Calculated properties

crystal  symmetry  functional  result
Pd2P  Pnma  r2SCAN meta-GGA  product of resistivity and electron mean free path along the least favourable axis 16.2 ×10⁻¹⁶ Ω m²
PuCs3F7  Cm  r2SCAN meta-GGA  magnitude of the spin contribution to the plutonium magnetic moment in the presence of SOC 3.36 Bohr magnetons; net μ_spin (SOC) 3.84 μB per formula unit
CsLi2TeCl  I4mm  r2SCAN + spin-orbit coupling  magnitude of the valence-band spin splitting 0.00 meV; conduction-electron spin splitting 0.00 meV
Rh3SmSi2  P6/mmm  r2SCAN meta-GGA  perceptual lightness L* 83; a* value -7; CIE b* 20; C* 21
MnCaBaSe3  Cmcm  r2SCAN+rVV10  E_form -1.9 eV atom⁻¹
Sn3Pt4SrBa2  P-4m2  r2SCAN meta-GGA  Re ε_r at 633 nm wavelength -5.6; imaginary part of the dielectric function at 633 nm 13
ordered YIn0.5Ga4.5  P4/mmm  r2SCAN meta-GGA  volume-normalised absorption cross-section of a small spherical particle in water over 400–700 nm 7.1 μm²/μm³; volume-normalised absorption cross-section of a small spherical particle in water over 700–1350 nm 1.7 μm²/μm³
Al3Ag4MgCa2  P-4m2  r2SCAN meta-GGA  reflectance (λ = 450 nm) 67 %; reflectance (λ = 550 nm) 78 %; reflectance (λ = 633 nm) 78 %; reflectance (λ = 650 nm) 78 %